Calculations on the etch step (*O)3SiCl + HF(g) → (*O)2SiClF + *OH (HF breaking the Si-O back bond) on α-cristobalite SiO₂(101) surface with a coverage of 4.9 Cl/nm² (cell area 1.63 nm²) with RPBE//r2SCAN+rVV10 (remark: not checked against measurements) yield an E_ads of the reactant (negative if bound) of 0.13 eV, a reaction energy ΔEr (product relative to isolated reactants) of 1.18 eV and an E(product) − E(separated reactants) at the best site found of 0.08 eV.
Calculations on the etch step (*N)2(*NH)SiF + HCl(g) → (*N)(*NH)SiClF + *NH (HCl breaking the Si-N back bond (to *N)) on β-phase Si₃N₄(0001) with mixed surface termination, 6.0 NH₂ plus 6.0 NH per nm² (1.50 nm² supercell) with r2SCAN+rVV10 (remark: not checked against measurements; a proton is already shared or passed in the adsorbed state) yield a reactant adsorption energy before reaction (negative means binding) of -1.11 eV.
With RPBE//r2SCAN+rVV10, we obtain for the reaction GaCl3(g) → GaCl2* + Cl* (dissociative adsorption; GaCl2 goes to the Ge rest atom and Cl to the Ge adatom) at an adatom and the nearest rest atom (bare Ge and bare Ge) on clean Ge(111)-2×2 adatom surface (1.66 nm² supercell) (remark: not checked against measurements) a reactant adsorption energy (negative if bound) of -0.81 eV and a ΔE_rxn from the separated reactants to the product of -0.72 eV.
Calculations on the etch step (*Si)(*SiF)2SiF + F2(g) → (*Si)(*SiF)SiF2 + *SiF2 (F2 breaking the Si-Si chain bond) on fluorine-terminated silicon (110) with one Si-F bond per top-layer atom (cell area 1.25 nm²) with HSE06-D3(BJ)//r2SCAN+rVV10 with a ωB97M-V cluster correction (remark: not checked against measurements) yield an E_ads of the reactant (negative if bound) of -0.08 eV.